Task: estimate the r²SCAN result for an O atom (bonded to 3 Ga; 2.60 Å from the defect) at interstitial H (charge -1; as H on metal; nearest metals Ga at 1.7 Å, Zn at 1.8 Å, Ga at 2.9 Å, Zn at 2.9 Å and Ga at 3.2 Å) in glassy InGaZnO$_4$ (remark: such values missed their lab check; a learned potential made the glass; usually not the lowest form at this charge).
Answer: nuclear quadrupole coupling constant C_Q of ¹⁷O 4.71 MHz and EFG asymmetry parameter η 0.13